LiAlSi2O6 (C2/c): theory against experiment

Lattice thermal conductivity at 300 K: calculated: Boltzmann equation in PET-MAD, on a structure that the potential relaxed and DFT didn't, by the Boltzmann equation in a learned potential 5.04 W/(m K) | experiment: 5.65 W/(m K) (thermal conductivity, spodumene, 298 K, natural)